Computed values

Formula	Space group	Case	Theory	Remark	ΔE_sub [eV]
CaH4SeO6	C2/c	substitutional S on the O site (next to 2 H and 1 Se), sublattice concentration 1/12	TPSS	-	2.17
Mn4CrO8	C2/m	Zn substituting for Mn (site 2 of 3), 1 in 8	r²SCAN	not the ground state	1.00
cubic BaSi2	-	substitutional Se on the Si site, sublattice concentration 1/32	GGA-PBEsol	-	-0.45
Cd2Zn2S3Se	Amm2	substitutional In on the Zn site, sublattice concentration 1/8	LDA	doubtful: it includes the strain energy of another functional's geometry	1.22